Calculated properties

Within r²SCAN, v_Ru⁰ in Mn2RuSi (space group F-43m) (ruthenium-rich environment) is found to have a defect formation enthalpy ΔH_f of 0.7 eV.